Calculated properties

SnGe3Se4 in Pm, #6 (uniaxial strain ∥ [100]: -1%) was studied in rev-vdW-DF2, where its distance from Sn to its farthest first-shell neighbor equals 2.807 angstrom and its avg. transverse strain εT equals 0.309 %.

SnSiO4 in Pc, #7 (uniaxial strain ∥ [010]: +1%) was studied in PBEsol, where its distance from Sn to its farthest first-shell neighbor equals 1.946 angstrom and its avg. transverse strain εT equals -0.166 %.

Within r2SCAN, Si4CSn3 in Pm, #6 (uniaxial strain ∥ [010]: +2%) is found to have a distance from Sn to its farthest first-shell neighbor of 2.767 angstrom and an avg. transverse strain εT of -0.550 %.

Ga2Al2SnO8 in C2/m, #12 (uniaxial strain ∥ [001]: +3%) was studied in PBE, where its distance from Sn to its farthest first-shell neighbor equals 2.102 angstrom and its avg. transverse strain εT equals -1.018 %.

Within PBEsol, BaSnN2C2S2Cl2 in Pm, #6 (biaxially strained by -1.6% in the (001) plane) is found to have a distance from Sn to its farthest first-shell neighbor of 2.939 angstrom and an εzz (z normal to the (001) plane) of 2.794 %.

SnSi3CGe3 in Pm (+3% biaxial strain in the (001) plane) was studied in r2SCAN, where its distance from Sn to its farthest first-shell neighbor equals 2.263 angstrom and its εzz (z normal to the (001) plane) equals -1.246 %.

Sn2SSe in Pmn21 was studied in rev-vdW-DF2, where its distance from Sn to its farthest first-shell neighbor equals 2.805 angstrom.

Within PBEsol, SnSiS2Se2 in C2, #5 (biaxially strained by +1.5% in the (001) plane) is found to have a distance from Sn to its farthest first-shell neighbor of 2.550 angstrom and an εzz (z normal to the (001) plane) of -1.246 %.